Calculated properties

* LiY₂TeBr₅ (Pm, monoclinic): rev-vdW-DF2 volume 28.2 Å³ per atom
* lithium orthotitanate (P4̄3m, cubic): r2SCAN meta-GGA volume 9.4 Å³ per atom